Simulation summary

| Formula | Space group | Case | Theory | Remark | Result |
|---|---|---|---|---|---|
| the reaction H2O2* → OOH* + H* on Ir(111) precovered with 1.9 (Cp) per nm² | - | 1.61 nm² cell | rev-vdW-DF2 | this method missed its lab check on clean surfaces' barriers; an adsorbed state may be short-lived; the layer has a lower arrangement that the search missed | E<sub>a</sub>,rev (from separately adsorbed products) 0.73 eV |
| α-cristobalite SiO2(101) with 4.9 single silanols per nm² | - | O atom (in C4H12NO3Si; bonded to 2 O) of the adsorbed product of the step O-SiH2(NEt2)* + O3 → O-SiH(NEt2)(OOOH)* (earlier: SiH2(NEt2)2 binds at O-H and loses NEt2 as HNEt2), coverage 0.61 per nm² | r2SCAN on r2SCAN+rVV10 geometries | the product may have lower forms; less sure, as electrons probably drifted into a level that the hole pulls down | QTAIM charge of O in the presence of the core hole, including the hole's charge 0.03 e; core-hole-induced increase in the adsorbate's Bader electron count (overestimates CT) 0.14 |
| zinc-blende InP | F-43m | Be on In's site next to a vacancy of P, charge 0, Cs symmetry, local vibrational mode: the highest of 9 | RPBE at r2SCAN's lattice | - | harmonic frequency calculated in the 64-atom host supercell with one k-point 579 cm⁻¹ |
| reaction Rh(MeCp)(chd)* + O* → Rh(cyclo[C(CH2)CHCHCHCH])(chd)* + OH* on Rh(111) precovered with 7.6 O per nm² | - | 1.57 nm² cell, chd: 1,3-cyclohexadiene | harmonic transition-state theory on rev-vdW-DF2 | this method missed its lab check on clean surfaces' barriers; includes a transfer of charge that depends on the cell, and is probably overstated; the layer has a lower arrangement that the search missed; the layer rearranges into a higher form than its reference, and a lower one may exist; the search may have missed a lower arrangement of the layer; may be too fast, as any rise to the separated fragments isn't counted | common logarithm of the rate constant of the forward reaction in s⁻¹ per site, at 200 °C and unit coverages 1.9; common logarithm of the rate constant of the forward reaction in s⁻¹ per site, at 300 °C and unit coverages 3.7; common logarithm of the rate constant of the forward reaction in s⁻¹ per site, at 400 °C and unit coverages 5.0 |
| Nb_5 cluster on monolayer MoTe<sub>2</sub> | - | before reaction with the surface | DFT (PBEsol) | the same calculation in r2SCAN+rVV10 missed its lab check; the flat form isn't level | total energy difference, heaped or upright configuration minus flat-lying configuration -1.50 eV |
| cobalt metal | No. 225 | atomic N adsorbate on the (111)-oriented surface, N* on the fcc site in the middle of the terrace (CN = 3 to terrace Co), one adsorbate per 7.3 Å step length, non-reconstructed (332) vicinal slab, 11.3 Å terraces, close-packed B-step with a triangular microfacet | DFT (PBEsol) | - | height relative to the unrelaxed terrace 1.05 Å; shortest nitrogen-cobalt distance 1.75 Å |
| N diffusion along the Σ13 (31-40)[0001] symmetric tilt grain boundary in hcp Ru | - | - | RPBE | the same calculation in r2SCAN missed its lab check | relative energy of substitutional N, referenced to the most stable N state there 0.85 eV; excess energy of N on an interstitial site over the most favorable N configuration there 0.00 eV |
| Si<sub>0.5</sub>Ge<sub>0.5</sub>(100)(2×1) surface with one hydrogen atom bonded to each end of every dimer | - | Zr atom (in C9H17N2Zr; bonded to 2 N and 5 C, and to Si of the surface) of the adsorbed product of the step Si-H* + ZrCp(NMe2)3 → Si-Zr(C5H5)(NMe2)2* + HNMe2, adsorbed at an areal density of 0.82/nm² | PBEsol ΔSCF on r2SCAN+rVV10 geometries | not checked against measurements; one random arrangement of the alloy; the product may have lower forms; less sure for a transition metal in a compound | zirconium 3d5/2 core-level binding-energy shift relative to gas-phase CpZr(NMe2)3 Zr bonded to 3 N and 5 C -0.28 eV |
| 4H-carborundum | No. 186 | As–Cl complex (As<sub>Si</sub>–Cl<sub>C</sub>), hexagonal-site C plus hexagonal-site Si, spin moment 1 μB at q = +1, 0 μB at q = 0 | HISS | depends on the cell's size; such values missed their lab check | ΔE<sub>rel</sub> at q = +1, initial geometry q = 0 0.59 eV; Huang–Rhys factor S for relaxation in charge state +1 from the geometry of charge state 0 9.2; ħΩ (charge +1, +1/0 configuration coordinate) 60 meV; ΔE<sub>rel</sub> at q = 0, initial geometry q = +1 0.42 eV; Huang–Rhys factor S for relaxation in charge state 0 from the geometry of charge state +1 6.2; ħΩ (charge 0, +1/0 configuration coordinate) 61 meV |
| Ho-doped polar orthorhombic Hf<sub>0.5</sub>Zr<sub>0.5</sub>O<sub>2</sub> (Pca2₁) with Ho on 18.8% of cation sites and charge-compensating vacancies on 4.69% of O sites | - | fully relaxed Hf<sub>13</sub>Zr<sub>13</sub>Ho<sub>6</sub>O<sub>61</sub> supercell, one special quasi-random structure | r2SCAN+rVV10 | not checked against measurements; the polar phase is strongly distorted; a more distorted form of the stress-free polar phase is lower | Hill bulk modulus, B<sub>H</sub> 191 GPa; G<sub>VRH</sub> 78 GPa |
| vanadium aluminium carbide | No. 194 | one Cl atom captured by the Al monovacancy | RPBE on rescaled r2SCAN geometries | not checked against measurements | log10 of the vacancy-to-host-atom ratio at which half of the chlorine is trapped at 100 °C -50.5; log10 of the vacancy-to-host-atom ratio at which half of the chlorine is trapped at 400 °C -28.5; log10 of the vacancy-to-host-atom ratio at which half of the chlorine is trapped at 800 °C -18.3 |
| Au(PCl<sub>3</sub>)Cl(cr) | - | molecular solid crystallizing in P21/c, primitive cell containing 4 formula units | rev-vdW-DF2 | this method missed its lab check on differences between like compounds; this functional's sublimation energies depend on the pseudopotentials | magnitude of the static lattice energy (vibrations neglected) 98.1 kJ/mol; heat of sublimation at 298 K 93.2 kJ/mol; energy required to separate the crystal into isolated molecules frozen at their crystal geometry 101.8 kJ/mol; energy change upon gas-phase geometry optimization of a molecule extracted from the crystal -3.7 kJ/mol |
| SiH<sub>2</sub>CH<sub>3</sub>* on Si-terminated C54-TiSi<sub>2</sub>(111) precovered by Cl* at 10.3 nm⁻² | - | in-plane cell area 1.36 nm² | rev-vdW-DF2 | the surface itself rearranges; the layer rearranges into a lower form than its reference; the layer has a lower arrangement that the search missed; may include a further rebuilding of the surface | nearest-neighbour distance from adsorbate Si to surface Si 2.48 Å; smallest bond length between Si of the adsorbate and Ti of the surface 2.52 Å; smallest bond length between H of the adsorbate and Ti of the surface 1.85 Å; smallest bond length between H of the adsorbate and Si of the surface 1.76 Å; d_C–H of the adsorbed species 1.10 Å; d_C–Si of the adsorbed species 1.87 Å |
| parallel bilayer of H-WTe2 on PtS2 in AbC BcB stacking | - | registry given bottom first, anions in caps, strained to a shared lattice constant a | r2SCAN+rVV10 | not checked against measurements | energy relative to AbC AbA stacking -16.98 meV per unit cell; van der Waals gap (distance between facing atomic planes) 3.253 Å; electrostatic potential step Δφ across the slab (vacuum above minus below) 305.7 mV; ω<sub>shear</sub> (rigid layers) 15.8 cm⁻¹; rigid-layer breathing mode frequency 26.8 cm⁻¹; net electron gain of the top layer from the bottom layer -9.25 ×10¹² cm⁻² |
| reaction IrCl(CO)3* + Al* → Ir(CO)3* + AlCl* on Al/Ir-terminated IrAl(110) precovered with 3.9 Al per nm² | - | in-plane cell area 1.02 nm² | RPBE//rev-vdW-DF2 | only an estimate, as no saddle converged; the clean surface's cell may differ in width; the clean surface's value is doubtful; the top lies below the separated reactants or products | transition-state destabilization relative to the clean surface, both energies referenced to the gas (positive = less stable) -0.37 eV |
| exit-channel complex of the gas-phase MoF<sub>6</sub> + GeH<sub>4</sub> → MoHF<sub>5</sub> + GeH<sub>3</sub>F ligand exchange | - | in the singlet electronic state | ωB97X-D3(BJ) | - | length of the Mo–F bond that is cleaved in the reaction 2.32 Å; Mo-F Mayer bond order (bond broken by the reaction) 0.26; length of the Ge–H bond that is cleaved in the reaction 3.91 Å; Ge-H Mayer bond order (bond broken by the reaction) 0.00; distance between the Mo and H atoms that become bonded in the reaction 1.64 Å; Mo–H Mayer BO (bond made in the reaction) 0.93 |
| H<sub>3</sub>PO<sub>4</sub>-assisted hydrolysis of the Ge–Ge bond in the germanium cluster model Ge(GeH<sub>3</sub>)<sub>2</sub>(OH)-GeH<sub>3</sub> in aqueous solution | - | 3 extra explicit H2O, [etchant] = 1 M, direct route, no adduct | ωB97M-V/SMD//B3LYP-D4 | this method missed its lab check; in ωB97M-V/SMD it lies below a neighboring minimum, so is no barrier from that side | ΔG(TS2, 3 H transfers) vs. separated reactants at 25 °C 139.2 kJ/mol |
| SiCl<sub>4</sub> adsorbed on Ni/Si-terminated NiSi(111) precovered with 1.9 Me-amd per nm² | - | 1.54 nm² cell, Me-amd: N,N'-dimethylacetamidinate | rev-vdW-DF2 | this method missed its lab check on clean surfaces; the search may have missed a lower arrangement of the layer; the clean surface's cell may differ in width | change in adsorption energy relative to the clean surface (positive = weaker binding) -0.12 eV |
| the reaction CH3C(CH3)NC(CH3)NCH(CH2)CH2* → CH3C(CH2)NC(CH3)NCH(CH2)CH2* + H* on Al-terminated NiAl(100) | - | - | harmonic transition-state theory on rev-vdW-DF2 | this method missed its lab check on barriers | log10 of the forward rate constant in s⁻¹ at 200 °C 1.9; log10 of the forward rate constant in s⁻¹ at 300 °C 4.0; log10 of the forward rate constant in s⁻¹ at 400 °C 5.4; log10 of the reverse rate constant in s⁻¹ at 300 °C, per site at unit coverages 0.1 |
| monoclinic hafnium dioxide | - | F–Sc complex (F<sub>O</sub>–Sc<sub>Hf</sub>), charge +1, spin 1/2, on the O site with 3 Hf at a mean 2.08 Å, about C1 symmetry, nucleus: O with 3 Hf at 2.05 to 2.12 Å, 2.72 Å from the atom with the most spin | DD-PBE0 on HSE06 geometries | - | ¹⁷O hyperfine coupling (A<sub>xx</sub> + A<sub>yy</sub> + A<sub>zz</sub>)/3 -4.12 MHz; A<sub>dip</sub>(¹⁷O) (A∥ = A<sub>iso</sub> + 2A_dip) -7.29 MHz; nuclear quadrupole coupling constant of ¹⁷O 0.69 MHz; ∫(ρ↑ − ρ↓) dV over the atom's Voronoi cell 0.041 electrons |
| Mg_4 on 2D hexagonal BN (monolayer) | - | lowest-energy structure lying parallel to the surface | r2SCAN+rVV10 | - | minimum Mg-Mg interatomic distance in the cluster 3.10 Å; d<sub>min</sub> to surface B 3.61 Å; sum of the Bader charges of the cluster atoms 0.18 e; total Hirshfeld spin moment of the cluster 0.0 μB; cluster/support interaction energy with the isolated cluster kept at its adsorbed geometry (positive for attraction) 0.58 eV |
| gaseous BrF2 | - | name: bromine difluoride | G0W0@ωB97X-D3(BJ)//ωB97X-D3(BJ) | not checked against measurements | BE of occupied level 1 (levels counted from the highest, degeneracies grouped) 12.0 eV; BE of occupied level 2 (levels counted from the highest, degeneracies grouped) 12.4 eV; BE of occupied level 3 (levels counted from the highest, degeneracies grouped) 12.5 eV; BE of occupied level 4 (levels counted from the highest, degeneracies grouped) 14.1 eV; BE of occupied level 5 (levels counted from the highest, degeneracies grouped) 14.5 eV; BE of occupied level 6 (levels counted from the highest, degeneracies grouped) 15.3 eV |
| a-InGaZnO<sub>4</sub> with 6.9 surface OH sites per nm² | - | band of the wag of CH2 bonded to C and N (mixed with the umbrella of CH3 bonded to C; 2 modes per cell) at the reacting site before the step O-H* + O-SiH2(NEt2)* → (O)2SiH2* + HNEt2 (earlier: SiH2(NEt2)2 binds at O-H and loses NEt2 as HNEt2), in-plane cell area of 1.2 nm² | DFT (PBEsol) | such values missed their lab check in r2SCAN+rVV10; one small patch, and a learned potential made the glass | intensity-weighted mean harmonic frequency 1341 cm⁻¹ |
| bare Cu(100) | - | surface Cu atom (bonded to 8 Cu, and to C and Co of the adsorbate; level with the adsorbate-free surface's top heavy atom) beside the adsorbed product of the step CoCp(CO)2 → Co(C5H5)(CO)* + CO*, coverage 0.99 per nm² | r2SCAN+rVV10 | the product may have lower forms | shortest Cu–Cu bond length 2.46 Å; longest Cu–Cu bond length 2.61 Å; r(Cu_surf–C_ads) 2.04 Å; r(Cu_surf–Co_ads) 2.48 Å |
| cubic diamond (carbon) | - | substitutional Ag impurity (Ag<sub>C</sub>), charge -2, spin 1/2, about Cs symmetry, nucleus: Ag with 12 C at 1.90 to 2.59 Å, part of the defect, 1.91 Å from the atom with the most spin | r2SCAN on HSE06 geometries | - | ∫(ρ↑ − ρ↓) dV over the atom's Voronoi cell 0.215 electrons |
| wurtzite Al<sub>0.67</sub>Sc<sub>0.33</sub>N with substitutional Ti (8.33% of cations) and substitutional C (8.33% of anions) | - | cell relaxed to zero stress, single Al<sub>28</sub>Sc<sub>16</sub>Ti<sub>4</sub>C<sub>4</sub>N<sub>44</sub> SQS, all units switched together via the layered hexagonal phase | r2SCAN+rVV10 | - | average displacement of the anions with respect to the cations 0.939 Å; path-averaged dynamical charge of the anion -3.13 e |
| Au monomer at an A step (square microfacet) on Os(0001) | - | - | transition-state theory on r2SCAN+rVV10 | this method missed its lab check on barriers; only a scale, as the barrier is under 3 kT | hopping rate per path for step descent at 250 °C 7.6e+10 s⁻¹; hopping rate per path for step descent at 400 °C 1.4e+11 s⁻¹ |
| gaseous Al(tBu)3 | - | name: tris(tert-butyl)aluminium | binary-encounter-Bethe (BEB) theory on G0W0 levels//ωB97X-D3(BJ) | this method missed its lab check | σ<sub>max</sub> (total electron-impact ionization) 39.9 Å² |
| amorphous 2:1:1 indium-gallium-zinc oxide | - | O atom (bonded to 3 In and 1 Zn at 1.96 to 2.23 Å), pristine, quenched model 8 | DFT (r2SCAN) | such values missed their lab check; a learned potential made the glass | oxygen-17 quadrupolar coupling C_Q -2.33 MHz; quadrupole asymmetry parameter η 0.53 |
| gallium(III) arsenide | - | Mg–Li complex (Mg<sub>Ga</sub>–Li<sub>i</sub>), charge state 0, C_2v symmetry | HSE06 at r2SCAN's lattice | - | average distance between the defect Li and its 4 neighbouring As atoms in a supercell of 64 lattice sites sampled at a single k-point 2.497 Å; average distance between the defect Mg and its 4 neighbouring As atoms in a supercell of 64 lattice sites sampled at a single k-point 2.546 Å |
| amorphous In-Ga oxide (In:Ga = 1:1) | - | O atom (bonded to 2 In and 2 Ga; 3.26 Å from the defect) at an O vacancy (charge +2; the missing O was bonded to 1 In and 3 Ga; nearest metals Ga at 2.2 Å, Ga at 2.3 Å, Ga at 2.3 Å, In at 2.7 Å and Ga at 3.0 Å) | DFT (r2SCAN) | not checked against measurements; a learned potential made the glass; without the cell's charged background, about 0.2 eV higher per unit of positive charge; with the core hole its sign may differ | initial-state ΔBE(O 1s) vs. the O mean in the defect-free film 0.43 eV; ΔE<sub>B</sub>(O 1s, initial state) with respect to the same site in the defect-free cell 0.29 eV |
| wet-etch reaction in which aqueous NH<sub>2</sub>O⁻ breaks the Si-Si bond of silicon modeled as a Si(SiH<sub>3</sub>)<sub>3</sub>-SiH<sub>3</sub> cluster | - | with 3 extra explicit water molecules and 1 M etchant, via an associative route | ωB97M-V/C-PCM//B3LYP-D4 | this method missed its lab check; the change with temperature is unreliable | lg(k/s⁻¹) per bond from Eyring theory at 80 °C and c(etchant) = 1 mol/L -0.7 |